| crystal | theory | remark | activation barrier from the adsorbed reactant [eV] | energy of the transition state relative to the gas-phase reactant [eV] |
|---|---|---|---|---|
| AlHF2(ads) → AlHF(ads) + F(ads) on the Ru(0001) surface | r2SCAN+rVV10//rev-vdW-DF2 | the same calculation in rev-vdW-DF2 missed its lab check | 1.00 | -1.87 |